First-principles data

HSE06 on r2SCAN geometries gives an O atom (bonded to 2 In and 2 Zn; 3.01 Å from the defect) at an O vacancy (charge 0; the missing O was bonded to 1 In, 1 Ga and 2 Zn; nearest metals Ga at 1.6 Å, Zn at 1.7 Å, In at 2.1 Å, Zn at 2.6 Å and Ga at 3.3 Å) in amorphous In-Ga-Zn oxide (In:Ga:Zn = 1:1:4) (remark: such values missed their lab check; a learned potential made the glass) a C_Q(¹⁷O) of -2.50 MHz.